First-principles data

PdCuBr6 in C2/m, sheet, 2 layers by HSE12 → maximum spin magnetic moment on a single atom 0.615 Bohr magnetons
Sn6MgBa2 in P-3m1, No. 164 by r2SCAN → lattice constant a 7.040 Å, c-axis lattice parameter 6.371 Å, ρ_calc 6.141 g/cm³, average distance from each atom to its closest neighbor 3.176 Å, smallest interatomic separation 3.028 Å